DFT results

When N≡Ge3 in place of •Ge≡Ge3 near the (001) Ge/GeO2 interface (1.4 Å on the germanium side of interface no. 2) is calculated with r2SCAN (remark: one site in one model; shallow levels aren't counted), the thermodynamically stable charge state with the Fermi level at the Ge valence band maximum is 0.00 e and the q(EF = EC), Ge is -2 e.